one Na atom on free-standing monolayer 1T-PtSe2 with one Se vacancy in the upper face | HSE06+rVV10 on r2SCAN+rVV10 geometries (remark: the same calculation in r2SCAN+rVV10 missed its lab check) | binding energy (at its deepest site, against the free atom, positive if bound): 2.59 eV | energy relative to the free atom (at the transition state for passing through): 0.23 eV | energy relative to an adatom on the pristine sheet (at its deepest site): -0.98 eV | energy relative to an adatom on the pristine sheet (at the transition state for passing through): 1.84 eV
tetragonal (P42/nmc) Hf0.5Zr0.5O2 with Te on 12.5% of the cation sites, stress-free, one quasi-random Hf14Zr14Te4O64 cell | r2SCAN+rVV10 (remark: the tetragonal cell is distorted, and is tetragonal only on average) | mean Bader charge of Te: 2.47 e | mean Bader charge of Hf: 2.73 e | mean Bader charge of Zr: 2.69 e | mean Bader charge of O: -1.34 e
clean (110) surface of tungsten, reaction C2H5O* → C2H5* + O* at a full inhibitor layer of ethanol (bound by EtOH → C2H5O* + ½ H2; 6.7 per nm²), slab cell with a surface area of 1.48 nm² | transition-state theory on rev-vdW-DF2//r2SCAN+rVV10 (remark: r2SCAN+rVV10 missed its lab check on layers' densities and losses; a lower path may exist) | Arrhenius activation energy of the forward reaction (250 °C): 0.75 eV | log10 of the rate constant of the forward reaction in s⁻¹ (250 °C): 6.1
organosilica glass (SiCOH) with Si:CH3 = 3:1 (model composition Si$_{30}$C$_{10}$O$_{55}$H$_{30}$), one CO molecule, one supercell's bottleneck, ring window of 12 Si + 12 O atoms, centered 1.68 Å from the nearest atom of the guest-free host, minimum contact distance d(O–H) = 2.33 Å | r2SCAN+rVV10 (remark: not checked against measurements; the glass is a bond-switching model) | barrier to permeation (highest point of the easiest path through the glass, relative to the free gas): 0.29 eV | barrier to diffusion (highest point of the easiest path through the glass, relative to the lowest site): 0.54 eV | zero-point correction to the barrier to permeation: 0.04 eV